Simulation summary

[HSE06+rVV10 on r²SCAN+rVV10 geometries] one In atom on free-standing pristine monolayer MoS2 in the 1H phase, under 6% biaxial tension (remark: not checked against measurements): penetration barrier through the sheet from the landing site = 2.96 eV
[RPBE-D3(0) on r²SCAN+rVV10 geometries] one Br atom on free-standing monolayer h-BN, four-atom hole around one B (that B and its three neighbours removed) (remark: r2SCAN+rVV10 missed the one such barrier measured; bonds of the sheet break open; partly strain, at r2SCAN+rVV10's lattice constant): penetration barrier through the sheet from the landing site = 1.86 eV, TS energy for crossing the sheet (free-atom reference) = 0.48 eV, through-sheet TS energy relative to ½ Br2 = 1.60 eV, transmission transition-state energy referenced to the adsorbed atom on the undefected layer = 0.96 eV
[RPBE on r²SCAN+rVV10 geometries] one Sr atom on a free-standing 1H-MoSe2 sheet with an O impurity on one Se site of the upper surface (remark: not checked against measurements; assumes that the spin changes freely): activation energy for passing through the sheet from above, starting from the landing site = 5.32 eV, Ea for penetration of the sheet from below, from the landing site = 4.60 eV
[rev-vdW-DF2 on r²SCAN+rVV10 geometries] one Nb atom on free-standing monolayer 1H-MoTe2 with O in place of one Te of the upper face (remark: not checked against measurements; the top is a crossing of two electronic states; a trap on the path costs more to leave; from below, a trap on the path costs more to leave; assumes that the spin changes freely): activation energy for passing through the sheet from above, starting from the landing site = 1.99 eV, Ea for penetration of the sheet from below, from the landing site = 0.35 eV
[rev-vdW-DF2 on r²SCAN+rVV10 geometries] one Cr atom on a substrate-free 1T-ZrS2 single layer with an isolated S vacancy in the upper atomic plane of S (remark: not checked against measurements): activation energy for passing through the sheet from above, starting from the landing site = 1.97 eV, Ea for penetration of the sheet from below, from the landing site = 1.82 eV, through-plane migration barrier across the sheet from the deepest site = 2.02 eV
[rev-vdW-DF2 on r²SCAN+rVV10 geometries] one Ca atom on free-standing monolayer 1H-MoSe2 with a vacancy of one Mo and three of its Se neighbours (cut from the upper face) (remark: not checked against measurements; the saddle is unconfirmed; leaving the opening costs more): activation energy for passing through the sheet from above, starting from the landing site = 1.04 eV, Ea for penetration of the sheet from below, from the landing site = 0.60 eV
[RPBE-D3(0) on r²SCAN+rVV10 geometries] one Se atom on free-standing pristine monolayer 1H-WS2 (remark: r2SCAN+rVV10 missed the one such barrier measured; bonds of the sheet break open; new bonds form within the sheet; the atom probably desorbs more easily than it passes; partly strain, at r2SCAN+rVV10's lattice constant): penetration barrier through the sheet from the landing site = 7.58 eV
[rev-vdW-DF2 on r²SCAN+rVV10 geometries] one boron atom on suspended defect-free monolayer 1H-MoS2 (remark: r2SCAN+rVV10 missed the one such barrier measured; the top may be in a higher spin state; only between two bound sites, not for getting free; the top is a crossing of two spin states, not a saddle; partly strain, at r2SCAN+rVV10's lattice constant): penetration barrier through the sheet from the landing site = 0.72 eV
[rev-vdW-DF2 on r²SCAN+rVV10 geometries] one Si atom on freestanding graphene perforated by a six-carbon, single-hexagon pore (remark: r2SCAN+rVV10 missed the one such barrier measured; the top is no saddle, but the path's highest minimum; only between two bound sites, not for getting free; leaving the opening costs more; partly strain, at r2SCAN+rVV10's lattice constant): penetration barrier through the sheet from the landing site = 0.00 eV
[rev-vdW-DF2 on r²SCAN+rVV10 geometries] isolated Nb atom on defective free-standing ML 1H-MoSe2 (one V_Se, upper Se sublayer) (remark: not checked against measurements; from below, a trap on the path costs more to leave; the highest hop lies on one face, not in the crossing; assumes that the spin changes freely): activation energy for passing through the sheet from above, starting from the landing site = 3.90 eV, Ea for penetration of the sheet from below, from the landing site = 0.57 eV
[rev-vdW-DF2 on r²SCAN+rVV10 geometries] one Zn atom on free-standing monolayer 1H-MoS2 with O in place of both S atoms of one column (remark: not checked against measurements): penetration barrier through the sheet from the landing site = 5.34 eV
[RPBE-D3(0) on r²SCAN+rVV10 geometries] one O atom on free-standing monolayer h-BN, four-atom hole around one N (that N and its three neighbours removed) (remark: r2SCAN+rVV10 missed the one such barrier measured; bonds of the sheet break open; only between two bound sites, not for getting free; leaving the opening costs more; partly strain, at r2SCAN+rVV10's lattice constant): penetration barrier through the sheet from the landing site = 0.08 eV
[HSE06-D3(BJ) on r²SCAN+rVV10 geometries] Si/1H-WS2 (one Si atom, free-standing monolayer, one top-side V_S) (remark: r2SCAN+rVV10 missed the one such barrier measured; bonds of the sheet break open; the atom probably desorbs more easily than it passes; assumes that the spin changes freely; partly strain, at r2SCAN+rVV10's lattice constant): top-to-bottom penetration barrier from the landing site = 4.42 eV, permeation barrier from below, referenced to the landing site = 1.88 eV
[rev-vdW-DF2 on r²SCAN+rVV10 geometries] isolated Zr atom on substrate-free 1T-ZrS2 single layer with a cross-layer S vacancy pair on nearest-neighbour top and bottom sites (remark: not checked against measurements; the empty opening is metastable; assumes that the spin changes freely): penetration barrier through the sheet from the landing site = 1.66 eV, through-plane migration barrier across the sheet from the deepest site = 2.26 eV
[r²SCAN+rVV10] one Cl atom on free-standing graphene with an O-substituted divacancy (4 rim atoms replaced) (remark: r2SCAN+rVV10 missed the one such barrier measured; bonds of the sheet break open; the atom probably desorbs more easily than it passes): penetration barrier through the sheet from the landing site = 2.68 eV
[HSE06+rVV10 on r²SCAN+rVV10 geometries] one Cr atom on free-standing monolayer 1H-MoS2 with two S vacancies, one in each face and as close as they can be, at 2% biaxial tension (remark: not checked against measurements; the top is a crossing of two electronic states; assumes that the spin changes freely): penetration barrier through the sheet from the landing site = 2.74 eV